{"compound": "gaseous Fe(CO)4(N2)", "system": "name: tetracarbonyl(dinitrogen)iron", "method": "binary-encounter-Bethe (BEB) theory on G0W0 levels//ωB97X-D3(BJ)", "remark": "not checked against measurements", "total electron-impact ionization cross section at 50 eV [Å²]": 15.9, "total electron-impact ionization cross section at 70 eV [Å²]": 18.0, "total electron-impact ionization cross section at 100 eV [Å²]": 18.6, "total electron-impact ionization cross section at 200 eV [Å²]": 16.4, "total electron-impact ionization cross section at 500 eV [Å²]": 10.5, "total electron-impact ionization cross section at 1000 eV [Å²]": 6.65}
{"compound": "gaseous Te(NEtMe)2", "system": "name: bis(ethylmethylamido)tellurium", "method": "binary-encounter-Bethe (BEB) theory on G0W0 levels//ωB97X-D3(BJ)", "remark": "not checked against measurements", "total electron-impact ionization cross section at 50 eV [Å²]": 27.9, "total electron-impact ionization cross section at 70 eV [Å²]": 28.9, "total electron-impact ionization cross section at 100 eV [Å²]": 27.7, "total electron-impact ionization cross section at 200 eV [Å²]": 21.5, "total electron-impact ionization cross section at 500 eV [Å²]": 12.4, "total electron-impact ionization cross section at 1000 eV [Å²]": 7.43}
{"compound": "gaseous Hf(NMe2)(OMe)", "system": "name: (dimethylamido)(methoxo)hafnium", "method": "binary-encounter-Bethe (BEB) theory on G0W0 levels//ωB97X-D3(BJ)", "remark": "not checked against measurements", "total electron-impact ionization cross section at 50 eV [Å²]": 19.1, "total electron-impact ionization cross section at 70 eV [Å²]": 19.7, "total electron-impact ionization cross section at 100 eV [Å²]": 18.9, "total electron-impact ionization cross section at 200 eV [Å²]": 14.8, "total electron-impact ionization cross section at 500 eV [Å²]": 8.61, "total electron-impact ionization cross section at 1000 eV [Å²]": 5.21}